First-principles data

| Formula | Space group | Theory | Remark | Formation energy [eV/atom] |
|---|---|---|---|---|
| SnTa2Te4 | Imm2 | GGA-PBEsol | - | -0.3 |
| NbFeIr2 | P4/mmm | r²SCAN | doubtful | -0.5 |
| LiSrSeF | P4/nmm | PET-MAD-S 1.6 (machine-learned potential) | - | -2.8 |
| Cu9In2Ge | P4/mmm | r2SCAN+SOC | - | 0.0 |
| NiCo2Hf3Si3 | P3m1 | DFT-LDA | doubtful: it includes the strain energy of another functional's geometry | -0.5 |
| SnCdZn2Ca2Ba | R3m | DFT-LDA | doubtful: it includes the strain energy of another functional's geometry | -0.3 |
| Ge5STe4 | R-3m | GGA-PBEsol | - | -0.1 |
| CrTa2S6 | P-31m | HSE06+D3(BJ) | doubtful: it includes the strain energy of another functional's geometry | -1.1 |